DFT-r2SCAN predicts that LaPt (space group Cmcm) has an enthalpy of formation of -1.28 eV per atom. Experimentally, LaPt (Cmcm) has a formation enthalpy of -199 kJ/mol (298 K, high temperature calorimetry).
r2SCAN+rVV10 gives ThSe (space group Fm-3m) an enthalpy of formation of -1.74 eV per atom.